First-principles data

[PBEsol] CsAlTe2 [Ama2] (remark: doubtful): directionally averaged hole effective mass (harmonic mean) = 1.005 mₑ
[optB88-vdW] SrAg4Ge3 [P4/mmm]: volume = 21.7 A^3/atom